Computed values

[BEEF-vdW] InAl₅P₃As₃ in #156, neutral P(As) center (site 1 of 3), 36-atom cell, from the pure elements (remark: doubtful: it includes the strain energy of another functional's geometry): formation enthalpy = -0.4 eV